First-principles data

crystal & space group & method & excess of the states just below the Fermi level over those just above [%] & density of states on the side that has fewer [per eV per atom] \\
\hline
HfNi3 & P63/mmc & r2SCAN meta-GGA & -55 & 0.11 \\